{"formula": "rhombohedral MgTiN2", "sg": "R-3m", "xc": "HSE06", "hole Fermi surface complexity factor (HSE06)": 1.8, "HSE06 hole effective mass along the lightest direction [m_e]": 0.37, "largest eigenvalue of the HSE06 hole effective mass tensor [m_e]": 2.14, "minimum vertical separation between the two highest valence bands near the VBM (HSE06) [eV]": 0.02, "assured hole Fermi surface complexity factor (HSE06)": 1.8, "assured hole DOS mass mdh calculated with the HSE06 hybrid functional [m_e]": 0.77}
{"formula": "monoclinic BaAs2", "sg": "Pc", "xc": "HSE06", "hole Fermi surface complexity factor (HSE06)": 1.9, "HSE06 hole effective mass along the lightest direction [m_e]": 0.99, "largest eigenvalue of the HSE06 hole effective mass tensor [m_e]": 3.39, "minimum vertical separation between the two highest valence bands near the VBM (HSE06) [eV]": 0.04, "assured hole Fermi surface complexity factor (HSE06)": 1.8, "assured hole DOS mass mdh calculated with the HSE06 hybrid functional [m_e]": 2.03}
{"formula": "rhombohedral CuGeAsS", "sg": "R3m", "xc": "HSE06", "hole Fermi surface complexity factor (HSE06)": 2.8, "HSE06 hole effective mass along the lightest direction [m_e]": 0.35, "largest eigenvalue of the HSE06 hole effective mass tensor [m_e]": 1.16, "minimum vertical separation between the two highest valence bands near the VBM (HSE06) [eV]": 0.01, "assured hole Fermi surface complexity factor (HSE06)": 2.8, "assured hole DOS mass mdh calculated with the HSE06 hybrid functional [m_e]": 0.91}
{"formula": "wurtzite aluminum nitride", "sg": "P6_3mc", "xc": "HSE06", "hole Fermi surface complexity factor (HSE06)": 2.3, "HSE06 hole effective mass along the lightest direction [m_e]": 0.39, "largest eigenvalue of the HSE06 hole effective mass tensor [m_e]": 3.44, "minimum vertical separation between the two highest valence bands near the VBM (HSE06) [eV]": 0.14, "assured hole Fermi surface complexity factor (HSE06)": 2.3, "assured hole DOS mass mdh calculated with the HSE06 hybrid functional [m_e]": 1.65}
{"formula": "ZrCuSiAs-type LaZnAsO", "xc": "HSE06", "hole Fermi surface complexity factor (HSE06)": 1.3, "HSE06 hole effective mass along the lightest direction [m_e]": 0.35, "largest eigenvalue of the HSE06 hole effective mass tensor [m_e]": 2.62, "minimum vertical separation between the two highest valence bands near the VBM (HSE06) [eV]": 0.17, "assured hole Fermi surface complexity factor (HSE06)": 1.3, "assured hole DOS mass mdh calculated with the HSE06 hybrid functional [m_e]": 0.60}
{"formula": "trigonal InSiSe3", "sg": "P-31m", "xc": "HSE06", "hole Fermi surface complexity factor (HSE06)": 6.6, "HSE06 hole effective mass along the lightest direction [m_e]": 0.49, "largest eigenvalue of the HSE06 hole effective mass tensor [m_e]": 1.71, "minimum vertical separation between the two highest valence bands near the VBM (HSE06) [eV]": 0.05, "assured hole Fermi surface complexity factor (HSE06)": 6.6, "assured hole DOS mass mdh calculated with the HSE06 hybrid functional [m_e]": 3.28}
{"formula": "orthorhombic SrCaGe", "sg": "Pnma", "xc": "HSE06", "hole Fermi surface complexity factor (HSE06)": 4.1, "HSE06 hole effective mass along the lightest direction [m_e]": 0.25, "largest eigenvalue of the HSE06 hole effective mass tensor [m_e]": 3.91, "minimum vertical separation between the two highest valence bands near the VBM (HSE06) [eV]": 0.08, "assured hole Fermi surface complexity factor (HSE06)": 4.1, "assured hole DOS mass mdh calculated with the HSE06 hybrid functional [m_e]": 1.27}
{"formula": "orthorhombic Ag2GeS3", "sg": "Cmc2_1", "xc": "HSE06", "hole Fermi surface complexity factor (HSE06)": 1.9, "HSE06 hole effective mass along the lightest direction [m_e]": 0.66, "largest eigenvalue of the HSE06 hole effective mass tensor [m_e]": 3.24, "minimum vertical separation between the two highest valence bands near the VBM (HSE06) [eV]": 0.06, "assured hole Fermi surface complexity factor (HSE06)": 1.9, "assured hole DOS mass mdh calculated with the HSE06 hybrid functional [m_e]": 1.78}
{"formula": "rhombohedral ZnInPSe", "sg": "R3m", "xc": "HSE06", "hole Fermi surface complexity factor (HSE06)": 1.1, "HSE06 hole effective mass along the lightest direction [m_e]": 0.38, "largest eigenvalue of the HSE06 hole effective mass tensor [m_e]": 1.55, "minimum vertical separation between the two highest valence bands near the VBM (HSE06) [eV]": 0.07, "assured hole Fermi surface complexity factor (HSE06)": 1.1, "assured hole DOS mass mdh calculated with the HSE06 hybrid functional [m_e]": 0.54}
{"formula": "tetragonal Cu2GaAlTe4", "sg": "I-4", "xc": "HSE06", "hole Fermi surface complexity factor (HSE06)": 1.1, "HSE06 hole effective mass along the lightest direction [m_e]": 0.38, "largest eigenvalue of the HSE06 hole effective mass tensor [m_e]": 0.50, "minimum vertical separation between the two highest valence bands near the VBM (HSE06) [eV]": 0.00, "assured hole Fermi surface complexity factor (HSE06)": 1.1, "assured hole DOS mass mdh calculated with the HSE06 hybrid functional [m_e]": 0.47}
{"formula": "tetragonal CdIn2GeN4", "sg": "I-42m", "xc": "HSE06", "hole Fermi surface complexity factor (HSE06)": 1.6, "HSE06 hole effective mass along the lightest direction [m_e]": 0.53, "largest eigenvalue of the HSE06 hole effective mass tensor [m_e]": 1.15, "minimum vertical separation between the two highest valence bands near the VBM (HSE06) [eV]": 0.10, "assured hole Fermi surface complexity factor (HSE06)": 1.6, "assured hole DOS mass mdh calculated with the HSE06 hybrid functional [m_e]": 1.10}
{"formula": "tetragonal In2SnTe4", "sg": "I-4", "xc": "HSE06", "hole Fermi surface complexity factor (HSE06)": 6.5, "HSE06 hole effective mass along the lightest direction [m_e]": 0.37, "largest eigenvalue of the HSE06 hole effective mass tensor [m_e]": 4.23, "minimum vertical separation between the two highest valence bands near the VBM (HSE06) [eV]": 0.52, "assured hole Fermi surface complexity factor (HSE06)": 6.5, "assured hole DOS mass mdh calculated with the HSE06 hybrid functional [m_e]": 1.83}
{"formula": "monoclinic ThB4O8", "sg": "C2/c", "xc": "HSE06", "hole Fermi surface complexity factor (HSE06)": 2.1, "HSE06 hole effective mass along the lightest direction [m_e]": 1.59, "largest eigenvalue of the HSE06 hole effective mass tensor [m_e]": 12.27, "minimum vertical separation between the two highest valence bands near the VBM (HSE06) [eV]": 0.03, "assured hole Fermi surface complexity factor (HSE06)": 2.1, "assured hole DOS mass mdh calculated with the HSE06 hybrid functional [m_e]": 4.23}
{"formula": "PbIn2S4", "sg": "C2/m", "xc": "HSE06", "hole Fermi surface complexity factor (HSE06)": 2.1, "HSE06 hole effective mass along the lightest direction [m_e]": 0.20, "largest eigenvalue of the HSE06 hole effective mass tensor [m_e]": 3.37, "minimum vertical separation between the two highest valence bands near the VBM (HSE06) [eV]": 0.81, "assured hole Fermi surface complexity factor (HSE06)": 2.0, "assured hole DOS mass mdh calculated with the HSE06 hybrid functional [m_e]": 0.63}
{"formula": "tetragonal Ca3SnSe4", "sg": "P4/mmm", "xc": "HSE06", "hole Fermi surface complexity factor (HSE06)": 13.9, "HSE06 hole effective mass along the lightest direction [m_e]": 0.07, "minimum vertical separation between the two highest valence bands near the VBM (HSE06) [eV]": 2.49, "assured hole Fermi surface complexity factor (HSE06)": 13.9, "assured hole DOS mass mdh calculated with the HSE06 hybrid functional [m_e]": 0.60}
{"formula": "monoclinic Cu2ZnSiSe3S", "sg": "Cm", "xc": "HSE06", "hole Fermi surface complexity factor (HSE06)": 1.2, "HSE06 hole effective mass along the lightest direction [m_e]": 0.35, "largest eigenvalue of the HSE06 hole effective mass tensor [m_e]": 1.95, "minimum vertical separation between the two highest valence bands near the VBM (HSE06) [eV]": 0.06, "assured hole Fermi surface complexity factor (HSE06)": 1.2, "assured hole DOS mass mdh calculated with the HSE06 hybrid functional [m_e]": 0.72}
{"formula": "zincblende indium arsenide", "xc": "HSE06", "hole Fermi surface complexity factor (HSE06)": 1.7, "HSE06 hole effective mass along the lightest direction [m_e]": 0.45, "largest eigenvalue of the HSE06 hole effective mass tensor [m_e]": 0.45, "minimum vertical separation between the two highest valence bands near the VBM (HSE06) [eV]": 0.00, "assured hole Fermi surface complexity factor (HSE06)": 1.7, "assured hole DOS mass mdh calculated with the HSE06 hybrid functional [m_e]": 0.63}
{"formula": "zinc-blende InP", "sg": "F-43m", "xc": "HSE06", "hole Fermi surface complexity factor (HSE06)": 2.1, "HSE06 hole effective mass along the lightest direction [m_e]": 0.54, "largest eigenvalue of the HSE06 hole effective mass tensor [m_e]": 0.54, "minimum vertical separation between the two highest valence bands near the VBM (HSE06) [eV]": 0.00, "assured hole Fermi surface complexity factor (HSE06)": 2.1, "assured hole DOS mass mdh calculated with the HSE06 hybrid functional [m_e]": 0.88}
{"formula": "orthorhombic GaAl4Sb5", "sg": "Imm2", "xc": "HSE06", "hole Fermi surface complexity factor (HSE06)": 1.8, "HSE06 hole effective mass along the lightest direction [m_e]": 0.35, "largest eigenvalue of the HSE06 hole effective mass tensor [m_e]": 0.37, "minimum vertical separation between the two highest valence bands near the VBM (HSE06) [eV]": 0.01, "assured hole Fermi surface complexity factor (HSE06)": 1.8, "assured hole DOS mass mdh calculated with the HSE06 hybrid functional [m_e]": 0.53}
{"formula": "CuCdAlTe3", "sg": "Cm", "xc": "HSE06", "hole Fermi surface complexity factor (HSE06)": 1.3, "HSE06 hole effective mass along the lightest direction [m_e]": 0.18, "largest eigenvalue of the HSE06 hole effective mass tensor [m_e]": 1.98, "minimum vertical separation between the two highest valence bands near the VBM (HSE06) [eV]": 0.14, "assured hole Fermi surface complexity factor (HSE06)": 1.3, "assured hole DOS mass mdh calculated with the HSE06 hybrid functional [m_e]": 0.46}
{"formula": "tetragonal BaCdAsF", "sg": "P4/nmm", "xc": "HSE06", "hole Fermi surface complexity factor (HSE06)": 2.7, "HSE06 hole effective mass along the lightest direction [m_e]": 0.37, "minimum vertical separation between the two highest valence bands near the VBM (HSE06) [eV]": 0.18, "assured hole Fermi surface complexity factor (HSE06)": 2.7, "assured hole DOS mass mdh calculated with the HSE06 hybrid functional [m_e]": 1.07}
{"formula": "monoclinic Ag2HgSnSeS3", "sg": "Cm", "xc": "HSE06", "hole Fermi surface complexity factor (HSE06)": 2.0, "HSE06 hole effective mass along the lightest direction [m_e]": 0.33, "largest eigenvalue of the HSE06 hole effective mass tensor [m_e]": 3.16, "minimum vertical separation between the two highest valence bands near the VBM (HSE06) [eV]": 0.02, "assured hole Fermi surface complexity factor (HSE06)": 2.0, "assured hole DOS mass mdh calculated with the HSE06 hybrid functional [m_e]": 1.06}
{"formula": "BeGeP2", "sg": "I-42d", "xc": "HSE06", "hole Fermi surface complexity factor (HSE06)": 1.7, "HSE06 hole effective mass along the lightest direction [m_e]": 0.42, "largest eigenvalue of the HSE06 hole effective mass tensor [m_e]": 0.47, "minimum vertical separation between the two highest valence bands near the VBM (HSE06) [eV]": 0.03, "assured hole Fermi surface complexity factor (HSE06)": 1.7, "assured hole DOS mass mdh calculated with the HSE06 hybrid functional [m_e]": 0.62}
{"formula": "rhombohedral TlHoS2", "sg": "R-3m", "xc": "HSE06", "remark": "without spin-orbit coupling", "hole Fermi surface complexity factor (HSE06)": 1.2, "HSE06 hole effective mass along the lightest direction [m_e]": 0.18, "largest eigenvalue of the HSE06 hole effective mass tensor [m_e]": 0.58, "minimum vertical separation between the two highest valence bands near the VBM (HSE06) [eV]": 1.18, "assured hole Fermi surface complexity factor (HSE06)": 1.2, "assured hole DOS mass mdh calculated with the HSE06 hybrid functional [m_e]": 0.38}